Simulation summary

The recoil ejection of H from the surface of (2×1)-reconstructed Si(100) surface with one H per dimer atom, to which 2.5 HCl per nm² are then added (single recoil event of 4.171 eV, H knocked outward at 0° to the surface normal, starting 0.32 Å below the highest atom, 1 H-Si bond to the substrate, 1.18 nm² supercell at 0 K) was studied in r²SCAN molecular dynamics, where its F_restoring on H at t = 1.96 fs equals 2.45 eV/Å, its F_restoring on H at t = 4.27 fs equals 2.84 eV/Å, its F_restoring on H at t = 7.42 fs equals 1.41 eV/Å, its F_restoring on H at t = 11.76 fs equals 0.58 eV/Å and its F_restoring on H at t = 19.39 fs equals 0.13 eV/Å.